[r2SCAN] CsNbB2O6 (Cm): density = 3.83 g cm⁻³, E_compound − E_competing phases = -17 meV/atom, energy of cohesion = 6.37 eV/atom
[r²SCAN with independent particles and HSE06's gap, where absorption reaches 1 per μm] ilmenite-type CdGeO3 (remark: by direct transitions alone, 0.30 eV above the indirect gap): photon energy at α = 1 × 10⁴ cm⁻¹ = 3.66 eV